When BaTiO3 (space group Amm2) (at 9 GPa) is calculated with hybrid DFT (HSE06), the calculated electronic band gap is 3.45 eV. Measurements on BaTiO3 (tetragonal, P4mm) at ambient pressure find a band gap of 3.2 eV.
We ran r2SCAN+rVV10 on BaSrHfZrO6 (space group F-43m) and found that its calculated electronic band gap is 3.93 eV.